First-principles data

formula	space group	method	result
Na3CoPt2Sn3	P-62m	r2SCAN+rVV10	volume 20.1 A^3/atom
Mg4Zn3O7	P63, hexagonal	HISS	calculated HISS band gap 4.96 eV; calculated HISS minimum direct gap minus fundamental gap 0.00 eV